Ga3In2P2As3 (R3m) by r²SCAN => electron effective mass m* 0.05 m₀
YTi2TaO8 (I-4m2) by r2SCAN+D3(BJ)-ATM => calculated smallest valence-to-conduction band gap at the same k-point 3.235 eV
RbAuH2 (R-3m) by PET-MAD-S 1.6 (machine-learned potential) (remark: doubtful: it relaxed to a cell whose proportions differ from the given one's by over 8%) => GH 5.19 GPa, modulus of elasticity (Hill average) 13.57 GPa, stiffness matrix element C11 24.84 GPa, stiffness matrix element C12 4.62 GPa, stiffness matrix element C13 10.45 GPa, stiffness matrix element C33 11.00 GPa
In2Ga2Sb3As (P3m1) by r²SCAN (remark: without LO-TO splitting) => top zone-centre optical mode 217 cm^-1